Simulation summary

formula  symmetry  case  theory  remark  result  observed
HfPbO2S  P4/mmm  -  DFT (PBE)  doubtful  effective mass of electrons 0.19 mₑ  -
ordered PtGe0.5Si0.5  Pmc2_1  +0.75% biaxial strain in the (001) plane  MACE-MPA-0 (machine-learned potential)  -  V/N 16.1 Å³/atom  -
titanium selenide (TiSe2)  P4_2/nmc  -  DFT (PBEsol)  doubtful  DOS near EF (about ±0.2 eV) 0.276 states/eV per atom  -
copper scandium tin oxide (CuScSn2O6)  R3  -  rigid-ion Morse (force field)  -  compression modulus 144 GPa  -
ZnHg3S4  Cm  -  PET-OMAD-S (machine-learned potential)  -  formation energy per atom -0.33 eV atom⁻¹  -
ordered ZnS0.75Te0.25  P3m1  -  MACE-MPA-0 (machine-learned potential)  -  lowest zone-center optical phonon frequency (negative if imaginary) 37.79 cm^-1  -
europium bismuth niobium oxide (EuBi2Nb2O9)  Cmc2_1  -  PBE+U  -  net spin moment 0.00 Bohr magnetons per atom  -
Sn2CdSSe2  P3m1  -  DFT (PBEsol)  -  compression modulus 63 GPa  -
ScSb5O12  R-3m  -  MACE-MPA-0 (machine-learned potential)  -  elastic constant C44 20.11 GPa; Poisson's ratio (Voigt–Reuss–Hill average) 0.355; polycrystalline longitudinal sound velocity 5.093 km s⁻¹; shear sound speed (polycrystalline) 2.418 km s⁻¹; Debye temperature derived from elastic moduli 337.9 K  -
Na2IrO3  C2/m  +2.25% uniaxial strain along [100]  DFT (PBE)  -  V/N 11.9 Å³/atom  -
YZrNO2  Pmma  -  DFT (PBEsol)  -  formation energy per atom -2.55 eV atom⁻¹  -
ordered Nb0.5Ta0.5C  P4/mmm  -  DFT (r2SCAN)  -  lowest zone-center optical phonon frequency (negative if imaginary) 178.0 cm^-1  -
FeTeS  P21/c  -1% uniaxial strain along [010]  DFT (PBEsol)  doubtful  DOS near EF (about ±0.4 eV) 0.517 states/eV per atom  -
titanium iridium bromide (TiIrBr6)  C2  -  PBE+D3(BJ)  -  V/N 26.4 Å³/atom  -
Ti2PtNiSn2 intermetallic  R3m  -  DFT (PBE)  -  effective mass of electrons 1.41 mₑ  -
NbW2MoSe8  Pmm2  -2.25% biaxial strain in the (010) plane  PBE+D3(BJ)  doubtful  DOS near EF (about ±0.4 eV) 0.288 states/eV per atom  -
ScSi2NbO8  I-4m2  -  DFT (r2SCAN)  -  calculated direct gap Eg,dir 3.429 eV  -
wurtzite Si0.5Ge0.5  -  -  DFT (PBEsol)  doubtful: it includes the strain energy of another functional's geometry  formation energy per atom 0.03 eV atom⁻¹  -
LaYAl2O6  I-42m  -3% uniaxial strain along [001]  hybrid DFT (HSE06)  -  calculated direct gap Eg,dir 5.435 eV  -
Pb2CGe  P-4m2  -  DFT (PBEsol)  -  compression modulus 57 GPa  -
Al3P2As  P3m1  +1% uniaxial strain along [0001], other dimensions held  GW (G₀W₀@PBE)  -  calculated band gap 1.92 eV  -
Fe3Co10Pt intermetallic  P3m1  -  SevenNet-l3i5 (machine-learned potential)  -  VRH shear modulus G 106.0 GPa; Young's modulus (Voigt–Reuss–Hill average) 223.0 GPa; elastic constant C11 192.4 GPa; elastic constant C12 9.25 GPa; elastic constant C13 2.20 GPa; elastic constant C33 362.9 GPa  -
SbVAs2Cl2  P3m1  on the lattice of SbNbAs2Cl2  PBE+D3(BJ)  -  net spin moment 0.12 Bohr magnetons per atom  -
ZrTiN2  C2/m  -1.5% uniaxial strain along [001]  DFT (r2SCAN)  -  DOS near EF (about ±0.4 eV) 0.381 states/eV per atom; energy relative to the unstrained structure 3.059 meV per atom; σ (uniaxial, tension positive) -5.964 GPa  -
SnSiGe2  Cm  +1% uniaxial strain along [100]  DFT-LDA  -  V/N 24.1 Å³/atom  -
cesium scandium iodide (Cs3ScI6)  Fm-3m  -  DFT-LDA  -  calculated band gap 2.34 eV  -
InB3N2As2  P3m1  -  r2SCAN+rVV10  -  V/N 12.7 Å³/atom  -
LiPb2O6I  Fm-3m  -  optB88-vdW  -  calculated band gap 2.01 eV  -
ordered Ba0.5Sr0.5Hf0.5Ti0.5O3  Pmm2  -1.5% biaxial strain in the (001) plane  PET-MAD-S 1.6 (machine-learned potential)  -  energy relative to the unstrained structure 6.682 meV per atom; direction-averaged in-plane stress σip (positive for tension) -5.305 GPa  -
MnFe2Pt intermetallic  Pmm2  +3% biaxial strain in the (100) plane, other dimensions held  DFT (PBE)  -  net spin moment 2.39 Bohr magnetons per atom  -
zinc selenide (ZnSe)  -  -  rSCAN  -  calculated band gap 2.11 eV  band gap 2.67 eV (300 K, direct)
titanium molybdenum nitride (TiMoN2)  P-6m2  at 4 GPa  DFT (r2SCAN)  -  unit cell dimension a 2.865 Å; c-axis lattice parameter 5.396 Å; theoretical density 7.436 g/cc; average nearest-neighbor distance ⟨dNN⟩ 2.130 Å  -